Simulation summary

PBE+D4 gives the (11-20) surface of SrZnAlSi2 (space group P3m1) (6.2 Å film) a density of states within about 0.2 eV of the Fermi level of 0.289 states/eV per atom. PBE gives Ge substituting for Si (6-fold site) in gamma-Si3N4 (space group Fd-3m) (1 in 12) (remark: doubtful) a substitution energy of 2.71 eV. r2SCAN predicts that the CuZnSe2(11-20) surface (space group R3m) (3.9 Å film) (remark: doubtful: it includes the strain energy of another functional's geometry) has a surface energy of 0.42 J/m². PBE0@PBE predicts that the Hf2N2O(001) surface (space group C2/c) (9.6 Å film) has an electron affinity of 1.34 eV. r2SCAN gives Sn incorporated on the Si sublattice (site 1 of 3) in ordered W0.75Mo0.25Si2 (space group C2/m) (1 in 24) a density of states within about 0.4 eV of the Fermi level of 0.105 states/eV per atom. PET-OMat-S (machine-learned potential) predicts that the AgBiSCl2(100) surface (space group Cmcm) (6.0 Å film) has a surface energy of 0.19 J/m². optB88-vdW gives a 2D slab of MoSSe (space group P-3m1) (1 layer) a calculated smallest direct gap of 1.526 eV. rSCAN predicts that a 2D slab of NbSe2 (remark: doubtful) has a density of states within about 0.4 eV of the Fermi level of 0.688 states/eV per atom. PBEsol gives C substituting for As (next to 3 Mg and 1 Sn) in MgSnAs2 (space group R3m) (1 in 14) a substitution energy of 2.60 eV. PBEsol predicts that the InAlPBi(11-20) surface (space group R3m) (4.3 Å film) has a mean distance to the nearest neighbour of 2.463 Å, a distance between the film's outermost nuclei of 3.137 Å and a shortest distance between two atoms of 2.327 Å. PET-OMat-S (machine-learned potential) predicts that Pd2PtNi3Ge2Si (space group Pm) has a bulk modulus of 164 GPa. rVV10 predicts that a 2D slab of Sn2Ge2H (with Br for the outermost H) has a work function of 5.73 eV.